## V$_2$MoTe$_6$ (space group C2/m, No. 12)
r²SCAN+D3(BJ) results
remark: doubtful
electronic density of states near the Fermi level (within about 0.2 eV): 0.332 states/eV per atom

## ScYIr4 (space group F-43m)
HSE06 results
volume: 17 Å^3/atom

## K$_2$CuIrH$_6$ (space group P-3m1, No. 164)
LDA+SOC results
remark: without LO-TO splitting
highest Γ-point phonon frequency: 1953 cm⁻¹

## InAl2N3 (space group P-3m1), at 3 GPa
ωB97X results
theoretical energy gap: 8.8 eV

## Nb6MoRh (space group Cmmm)
HSE06 results
volume: 17 Å^3/atom

## K$_2$CaCd$_2$Te$_4$ (space group C2/m, No. 12)
PBEsol results
heat of formation: -0.9 eV atom⁻¹

## PdPtIn$_2$ (space group Fm-3m, No. 225), at the lattice parameters of PdNiIn$_2$
HSE06 results
electronic density of states near the Fermi level (within about 0.2 eV): 0.251 states/eV per atom
avg. Fermi velocity v$_F$: 13.61 10⁵ m/s

## SnPbSi (space group Imm2, No. 44)
r²SCAN+SOC results
heat of formation: 0.3 eV atom⁻¹

## Ta2WZn (space group P4/mmm)
r2SCAN results
volume: 16 Å^3/atom

## Ti4Ni4In2BiSb (space group I-4)
PBEsol+U results
remark: doubtful: the gap is so narrow that the bands may be crossed or inverted
theoretical minimum vertical band gap: 0.109 eV

## MgCd$_3$Se$_4$ (space group C2/m, No. 12)
r²SCAN+SOC results
theoretical energy gap: 0.3 eV

## Co$_2$NiAl$_3$ (space group P4/mmm, No. 123)
TPSS results
electronic density of states near the Fermi level (within about 0.2 eV): 0.586 states/eV per atom